amorphous SiO2 with an OH coverage of 4.1 nm⁻², etch step (*O)SiF3 + HCl(g) + H2O(g) → *OH + H2O(g) + SiClF3(g) (HCl breaking the last Si-O back bond, with H2O as the proton's relay; once the site has reacted with 2 HF), initial first coordination shell of one Si: F at 1.56, 1.57, 1.57 Å and O at 1.60 Å, in-plane cell area 1.45 nm² by r2SCAN+rVV10 (remark: a proton is already shared or passed in the adsorbed state; one patch of a glass that a learned potential made; one site of one small amorphous model; the surface is metastable, as it has a lower form) -> ΔZPE for co-adsorbing both reactant molecules prior to reaction 0.18 eV
H-terminated Si(110) (one H per surface Si atom), etch step (*Si)(*SiH)2SiH + H2O(g) + H2O(g) → (*SiH)2SiH(OH) + *SiH + H2O(g) (H2O breaking the Si-Si back bond, with a second H2O as the proton's relay), 1.25 nm² supercell by r2SCAN+rVV10 -> ΔZPE for co-adsorption of both molecules prior to reaction 0.12 eV, ΔZPE of reaction (isolated reactants to isolated products) -0.01 eV